Simulation summary

Formula  Symmetry  Functional  Energy of mixing from FeAl3 and RuAl3 in the P42/mnm structure [meV/atom]
Fe-Ru-Al compound FeRuAl6  Pmn2_1  DFT-PBEsol  4.848